crystal, symmetry, system, theory, remark, result
reaction NiCp(NO)* → Ni(Cp)* + NO* on Ni-terminated δ-Ni2Si(100) (axes b < a < c) precovered with 3.8 Cl per nm², -, 1.05 nm² cell, optB88-vdW//rev-vdW-DF2, "the same calculation in rev-vdW-DF2 missed its lab check on clean surfaces' barriers; the layer rearranges into a higher form than its reference, and a lower one may exist", "transition-state level on the energy profile, with the gas-phase reactant as zero -2.00 eV; ETS(covered) − ETS(clean), both relative to the gas phase 0.28 eV"
SiO2 on 4H-SiC(11-20), -, Si atom (bonded to 4 C at 1.87 to 1.95 Å; 3.0 Å from the defect's centre; 3.8 Å into the 4H-SiC from the interface) at a Si vacancy (charge -1; spin moment 1 μB; 2.2 Å into the 4H-SiC from the interface) in a stack, PBEsol ΔSCF on HSE06 geometries, atoms' shifts narrowly missed their lab check; one small model of the interface; the mean of any spin-split line; includes a wider rearrangement of the stack; atoms move off their sites; the frozen core made Si's shifts 12% too large in test molecules, Si 2p XPS peak shift toward higher binding energy relative to the mean line inside defect-free 4H-SiC -0.31 eV
α-quartz SiO₂, P3₂21, "B_Si-Ge_Si, net spin 1 μB at charge -2 and 0 μB at charge -3, in a metastable form at charge -3", HSE06 hybrid DFT, one charge is never the lowest (negative U); the pair isn't bound at some charges; an unsure charge correction; such values missed their lab check, structural relaxation energy of the q = -2 state from the atomic positions of the q = -3 state 1.92 eV; structural relaxation energy of the q = -3 state from the atomic positions of the q = -2 state 2.40 eV
reaction Rh(CH2CHCHCH2)(Cp)* + O* → Rh(CH2CHCCH2)(Cp)* + OH* on Rh(111) precovered with 10.2 O per nm², -, 1.57 nm² cell, harmonic transition-state theory on optB88-vdW//rev-vdW-DF2, "the same calculation in rev-vdW-DF2 missed its lab check on clean surfaces' barriers; an adsorbate's ring lies on the surface, and has nearly left its metal; the barrier may be too high, as the path starts above the reactants' lowest state; may be too fast, as any rise to the separated fragments isn't counted", "log₁₀(k1/s⁻¹), forward step, per site with θ = 1 for each adsorbed reactant, T = 200 °C -4.5; log₁₀(k1/s⁻¹), forward step, per site with θ = 1 for each adsorbed reactant, T = 300 °C -1.3; log₁₀(k1/s⁻¹), forward step, per site with θ = 1 for each adsorbed reactant, T = 400 °C 1.0"
amorphous indium gallium zinc oxide with an atomic ratio of In:Ga:Zn = 1:2:1, -, "Ga atom (bonded to 4 O at 1.81 to 1.87 Å) (the lower in coupling of 2 such), defect-free, quenched sample 6", HSE06 on r2SCAN geometries, such values missed their lab check; a learned potential made the glass, ⁷¹Ga NMR quadrupolar coupling parameter C_Q 11.1 MHz
oxygen vacancy close to the interface between amorphous SiO₂ and (010) β-Ga₂O₃, -, "0.8 Å into the β-Ga2O3 from interface 1, at a site bonded to 2 Ga + 1 Si", HISS, one site in one model; includes a wider rearrangement of the stack; the same calculation in HSE06 missed its lab check, "disproportionation energy U_eff for 2 D^q → D^(q+1) + D^(q−1), q = +1 -0.50 eV"
SiF₄ adsorbate on Si(111) with a complete Si–Cl termination layer, -, "coverage 0.87 per nm², intact", r2SCAN+rVV10, -, shortest nonbonded F···Cl distance between adsorbate F and surface Cl 3.32 Å; largest Δd(Si-F) on adsorption 0.001 Å
alpha-quartz GeO2, P3121, "Ti on Ge's site, charge +1, spin 1/2, about C1 symmetry, nucleus: Ge with 4 O at 1.73 to 1.76 Å, 4.36 Å from the atom with the most spin", DD-PBE0 on HSE06 geometries, "a lower, rearranged state exists", ⁷³Ge quadrupolar coupling constant -17.8 MHz; Voronoi spin population of the atom 0.000 electrons